DFT results

## orthorhombic IrZn2 (Cmmm)
r2SCAN+rVV10 results
density: 13.22 g/cc
E_coh: 3.88 eV/atom
electronic DOS g(EF): 0.33 per eV per atom

## monoclinic Y8Pt8O27 (Cm), (001) surface
r2SCAN meta-GGA results
remark: may be polar
γ_surf: 1.49 J/m²

## tetragonal SiC (P4_2/mnm)
HSE06 hybrid DFT results
heat of formation: -0.19 eV/atom
experiment: SiC (cubic, beta, F-43m): formation enthalpy = -65.3 kJ/mol (298.15 K)

## monoclinic Cd2Sn2SbP3 (C2), (111) surface
r2SCAN+rVV10 results
γ_surf: 0.68 J/m²

## V2W2O11 (P212121)
r2SCAN+U results
heat of formation: -2.22 eV/atom

## trigonal Pb4CuSe4Cl (P3m1)
HSEsol results
average volume per atom: 26.8 A^3/atom

## triclinic LuCuO3 (P-1)
r2SCAN+U+rVV10 results
average volume per atom: 11.7 A^3/atom

## trigonal HgMoAs2Se2 (P3m1)
a fit to the RPA's screening (on r2SCAN's bands) results
screening parameter μ: 1.26 Å⁻¹

## K4BaU3O12 (Fmm2)
an independent-particle absorption spectrum (r2SCAN+rVV10, shifted to HSE06's gap) results
calculated absorption onset offset E_onset − Eg: 0.72 eV
optical anisotropy Δn (589 nm): 0.023
refractive index at 589 nm: 1.90

## orthorhombic YGaH2 (Cmcm)
r2SCAN+rVV10 results
heat of formation: -0.60 eV/atom

## orthorhombic Rb2NaSbSe2S2 (Fmm2)
r2SCAN+rVV10 results
average volume per atom: 29.8 A^3/atom

## w-BN, (11-20) surface
r2SCAN+rVV10 results
γ_surf: 2.72 J/m²

## rhombohedral Ca2Ge3O8 (R-3m)
r2SCAN meta-GGA results
bulk elastic modulus: 149 GPa

## Tl4Te2SeS (Pmc21), temperature: 300
Boltzmann equation in r2SCAN+rVV10 results
mean fractional phonon linewidth at T = 300 K from r²SCAN Boltzmann transport calculations: 12.97 %

## tetragonal SmNi2P2 (I4/mmm), (102) surface, nonmagnetic calculation
r2SCAN meta-GGA results
γ_surf: 1.21 J/m²

## tetragonal Hg2SbF6 (I4/mmm)
r2SCAN+rVV10 results
heat of formation: -1.84 eV/atom